First-principles data

Ca2Ir3Ge5 (Ibam, No. 72) was studied in r2SCAN, where its unscreened free-electron (Drude) plasma energy equals 2.73 eV, its smallest principal value of unscreened ħω_p equals 2.60 eV, its lowest bulk plasmon energy equals 16.91 eV, its solar absorptance of an opaque sample equals 50 %, its luminous transmittance T_lum for a 10 nm thin film equals 32 % and its width of the hyperbolic region equals 0.00 eV.
Within r2SCAN, Ca2RhPt2 (Immm, No. 71) is found to have an unscreened free-electron (Drude) plasma energy of 3.94 eV, a smallest principal value of unscreened ħω_p of 1.62 eV, a lowest bulk plasmon energy of 8.47 eV, a −ε1/ε2 at 633 nm of 0.01, a solar absorptance of an opaque sample of 46 % and a luminous transmittance T_lum for a 10 nm thin film of 30 %.
Within r2SCAN, TiPd2Zn (Pmmn, No. 59) is found to have an unscreened free-electron (Drude) plasma energy of 3.70 eV, a smallest principal value of unscreened ħω_p of 3.28 eV, a lowest bulk plasmon energy of 11.88 eV, a −ε1/ε2 at 633 nm of 0.00, a solar absorptance of an opaque sample of 43 % and a luminous transmittance T_lum for a 10 nm thin film of 23 %.
Within r2SCAN+rVV10, TaRuS4 (Amm2, No. 38) is found to have an unscreened free-electron (Drude) plasma energy of 1.60 eV, a smallest principal value of unscreened ħω_p of 0.47 eV, a lowest bulk plasmon energy of 0.56 eV, an interband absorption edge of 1.00 eV, a width of the transparent window on the high-energy side of the plasmon of 0.44 eV and a solar absorptance of an opaque sample of 64 %.
Within r2SCAN, Y5Mg4Al4 (I4/m) is found to have an unscreened free-electron (Drude) plasma energy of 2.20 eV, a smallest principal value of unscreened ħω_p of 2.13 eV, a lowest bulk plasmon energy of 12.64 eV, a −ε1/ε2 at 633 nm of 0.24, a solar absorptance of an opaque sample of 40 % and a luminous transmittance T_lum for a 10 nm thin film of 30 %.
MgRhAl3 (Pnma, No. 62) was studied in r2SCAN, where its unscreened free-electron (Drude) plasma energy equals 4.44 eV, its smallest principal value of unscreened ħω_p equals 3.46 eV, its lowest bulk plasmon energy equals 16.55 eV, its −ε1/ε2 at 633 nm equals 0.45, its solar absorptance of an opaque sample equals 32 % and its luminous transmittance T_lum for a 10 nm thin film equals 20 %.
Within r2SCAN, HfAlSi (Cmcm, No. 63) is found to have an unscreened free-electron (Drude) plasma energy of 5.00 eV, a smallest principal value of unscreened ħω_p of 4.25 eV, a lowest bulk plasmon energy of 17.53 eV, a solar absorptance of an opaque sample of 45 %, a luminous transmittance T_lum for a 10 nm thin film of 20 % and a width of the hyperbolic region of 0.00 eV.
BaTl2Sb (P4mm, No. 99) was studied in r2SCAN+rVV10, where its unscreened free-electron (Drude) plasma energy equals 3.01 eV, its smallest principal value of unscreened ħω_p equals 1.24 eV, its lowest bulk plasmon energy equals 0.74 eV, its interband absorption edge equals 0.83 eV, its width of the transparent window on the high-energy side of the plasmon equals 0.10 eV and its solar absorptance of an opaque sample equals 51 %.